Computed values

## Cs2GeTe4 (Pnma)
HSE06+D3 results
theoretical band gap: 1.0 eV

## Sc2Mn3Al (C2, No. 5)
r2SCAN meta-GGA results
largest atomic moment: 3.62 μB
magnetisation: 0.00 T
size of the spin polarisation at Fermi level: 0.00 %
lead of parallel spins over the best other order: -103 meV per magnetic atom

## brookite titanium dioxide
r2SCANh results
remark: without LO-TO splitting
top optical phonon: 879 cm⁻¹
expt.: TiO2 (rutile, P42/mnm): highest zone-centre phonon = 826 cm⁻¹ (Raman-active B2g mode)

## TlTeF5 (Pnma, No. 62)
HSE06 hybrid DFT results
theoretical band gap: 5.8 eV

## Ag2BeSiTe4 (I-42m, No. 121), gap: HSE06, wavelength: 589, thickness: 500
r2SCAN meta-GGA results
theoretical Kane energy of the transition across the least direct gap: 2.09 eV

## CoNi2 (Immm, No. 71)
phonons alone in PBEsol, with the spins held in order, at 300 K results
phonon-limited mean free path of electrons at 300 K: 73.9 nm
phonon-limited resistivity at 300 K: 1.82 μΩ cm

## CsPrHgSe3 (Cmcm, No. 63)
HSEsol results
energy of formation: -1.4 eV per atom

## SrLa2Te4 (I-42d, No. 122)
r2SCAN+rVV10 results
lattice thermal conductivity along a at 300 K by the Boltzmann equation in r2SCAN: 1.28 W/(m K)
lattice thermal conductivity along b at 300 K by the Boltzmann equation in r2SCAN: 1.28 W/(m K)
lattice thermal conductivity along c at 300 K by the Boltzmann equation in r2SCAN: 1.35 W/(m K)
free path beyond which half of the heat is carried at 300 K by the Boltzmann equation in r2SCAN: 10.6 nm
mean lattice thermal conductivity with one isotope of each element at 300 K by the Boltzmann equation in r2SCAN: 1.31 W/(m K)
share of the heat-carrying phonons' scattering that is by four-phonon collisions at 300 K by the Boltzmann equation in r2SCAN: 8.6 %

## magnesium indium sulfide (Fd-3m, No. 227)
PBEsol, with the gap widened to HSE06's results
electronic permittivity with the gap widened to HSE06's: 5.6
static permittivity with the gap widened to HSE06's: 11.8

## ZrSnS3 (Pnma, No. 62), (001) facet
r2SCAN+rVV10 results
ionization potential: 5.7 eV

## Fe6AlB2 (Immm, No. 71)
r2SCAN meta-GGA results
shear modulus: 89 GPa
Young's modulus: 230 GPa

## Sc2Zr3C4 (C2/m, No. 12)
r2SCAN meta-GGA results
energy of formation: -0.8 eV per atom

## Na4NiO4 (P-1, No. 2)
r2SCAN+U results
bulk modulus: 56 GPa

## Ba3In2P4 (C2/c, No. 15)
r2SCAN+rVV10 results
lattice thermal conductivity in its best direction at 300 K by the Boltzmann equation in r2SCAN: 1.73 W/(m K)

## KZnBe3F9 (P-6c2)
r2SCAN+rVV10 results
bulk modulus: 56 GPa

## K3GaTe3 (P21/c)
DD-r2SCANH with spin-orbit coupling results
excess of the least direct gap over the band gap by DD-r2SCANH: 0.05 eV